Simulation summary

Calculations on Nb5Cr3Se20 (No. 6) with r2SCAN+rVV10 yield an exfoliation energy of 25.7 meV/Å², an exfoliation energy of 68 meV/atom, a layer states at Fermi level of 0.20 per eV per atom, a layer step in vacuum level of 0.07 eV and a layer net moment of 8.98 μB per formula unit.

Calculations on interstitial Ga (Ga_i) diffusion in zinc sulfide (zinc-blende, q=+3) with HSE06 hybrid DFT (remark: this method missed its lab check) yield a migration barrier (in all three dimensions) of 2.14 eV.

Calculations on N_S in Ga2TeS2 (No. 109) with r2SCAN+rVV10 with HSE06 band edges (remark: further charges may be stable) yield a transition level above valence band (0/-1) of 0.84 eV and a transition level below conduction band (0/-1) of 2.18 eV.

Calculations on PdNb2Se6 (10-1) (No. 12) (outermost layer Se, subsurface Se and Nb) with r2SCAN+rVV10 yield an outer atoms move out from slab middle (Se) of -0.02 Å.

With HSE06 hybrid DFT, we obtain for V_Sn in SnLi2Se3 (No. 9) a transition level above valence band (+2/+1) of 0.72 eV, a transition level below conduction band (+2/+1) of 1.49 eV, a transition level above valence band (+1/0) of 0.88 eV, a transition level below conduction band (+1/0) of 1.33 eV, a transition level above valence band (0/-2) of 1.61 eV and a transition level below conduction band (0/-2) of 0.60 eV.

With r2SCAN meta-GGA, we obtain for a neutral N vacancy in MgTi3N4 (Cmmm) (site 4i at 0 0.25 0, N-rich) a unrelaxed formation energy of 3.66 eV and a change of net moment of 0.0 μB.

With r2SCAN meta-GGA, we obtain for Au2PdF8 (11-1) (No. 14) (outermost layer half a layer of F, subsurface F (out of AuF), Au (out of AuF), half a layer of F and F, from the bulk band edges) an electron affinity of 6.99 eV.

With r2SCAN meta-GGA, we obtain for CuIrCo2Zr8 (110) (No. 21) (outermost layer Zr, subsurface Zr2CoIr) a work function of 3.78 eV.